DFT results

tetragonal iridium oxide (IrO2) (P42/mnm), Si impurity, rich limits set by the pure elements or spontaneous vacancies, ignoring other compounds by DFT (r2SCAN) (remark: this method missed its lab check) => activation energy for Ir-vacancy-mediated diffusion at equilibrium under Ir-rich conditions, referenced to the most stable site 8.20 eV, activation energy for Ir-vacancy-mediated diffusion at equilibrium under O-rich conditions, referenced to the most stable site 5.34 eV